Computed values

With r2SCAN, we obtain for tetragonal ZrNbO4 in P4/mmm ([001] axis strained uniaxially by +2.4%) an atomic volume of 10.8 A^3/atom. With r2SCAN, we obtain for hexagonal Al2CO in P-6m2 (at 6 GPa) a lowest zone-centre optic mode frequency (negative when imaginary) of 335.3 1/cm. With PBE, we obtain for HgZn5S3Se3 in P3m1 a hole effective mass (harmonic mean over directions) of 0.304 m_0. With PET-OMAD-S+D3(BJ) (machine-learned potential), we obtain for a two-dimensional crystal of BiSbSe3 (isotropic in-plane strain of +2.25%) a strain energy of 5.811 meV/atom and an average in-plane stress σ2D (+ tensile, − compressive) of 1.427 N/m. Calculations on tetragonal Sr2HfTiO6 in P4/mmm (uniaxially strained by +1.5% along [110], zero transverse strain) with PBEsol yield a strain energy of 2.868 meV/atom and a σ_uniaxial (tensile > 0) of 4.980 GPa. Calculations on KBe2BO3H2 in R32 with HSE06@PBE yield a calculated direct gap Eg,dir of 6.317 eV. With PBEsol, we obtain for rhombohedral Au2In3Sb in R3m (ε_biax = -0.75% in the (0001) plane) a calculated energy gap of 0.00 eV. Calculations on TiSi2-type RuAl2 ([100] axis strained uniaxially by -2%) with PBEsol yield a lowest zone-centre optic mode frequency (negative when imaginary) of 141.6 1/cm.